First-principles data

DFT (PBEsol) gives ScIn$_{3}$GaN$_{5}$ (scandium indium gallium nitride) in R3m (-2.25% biaxial strain in the (0001) plane, other dimensions held) a minimum optical phonon frequency ω$_{min}$ at the Γ point (imaginary modes negative) of 45.73 cm⁻¹.

DFT-LDA predicts that MgPt6Zn in Fm-3m (remark: doubtful) has a D(E) averaged from about 0.2 eV below to about 0.2 eV above E$_{F}$ of 0.866 states/eV per atom.

AM05 predicts that calcium tellurate in P2/c has an electron effective mass m* of 0.51 m0.

DFT-LDA gives intermetallic LaY$_{2}$Sn in P4/mmm (remark: doubtful) a Fermi velocity averaged over the Fermi surface of 3.127 10⁵ m/s.

PET-OMat-S (machine-learned potential) predicts that NaZnAs (sodium zinc arsenide) in P6$_{3}$mc has a mean atomic volume of 19.7 Å^3/atom.

r2SCAN+rVV10+SOC gives ordered Si$_{0.5}$Ge$_{0.3}$Sn$_{0.2}$ in R3m a mean atomic volume of 23.4 Å^3/atom.

hybrid DFT (HSE06) gives ordered Ge$_{1.5}$Si$_{1.5}$C in Pmm2 (at 4.5 GPa) a minimum optical phonon frequency ω$_{min}$ at the Γ point (imaginary modes negative) of 87.86 cm⁻¹.

DFT (PBEsol) gives intermetallic MoWAl in I4mm a mean atomic volume of 15.3 Å^3/atom.

MS-PBEl predicts that AuInGeO$_{4}$ in I$\bar{4}$ has a D(E) averaged from about 0.2 eV below to about 0.2 eV above E$_{F}$ of 0.340 states/eV per atom.

DFT (r2SCAN) predicts that intermetallic CrAl$_{3}$ in I4/mmm (remark: not the ground state) has a theoretical band gap E$_{g}$ of 0.00 eV.

DFT (r2SCAN) predicts that Ru$_{4}$Cu$_{3}$NiP$_{4}$ (ruthenium copper nickel phosphide) in P$\bar{4}$3m (remark: without LO-TO splitting) has a highest Γ-point phonon frequency of 422 cm⁻¹.

vdW-DF-C09 predicts that SrCaSb (strontium calcium antimonide) in I4/mmm (at 8 GPa) has a minimum optical phonon frequency ω$_{min}$ at the Γ point (imaginary modes negative) of 67.19 cm⁻¹.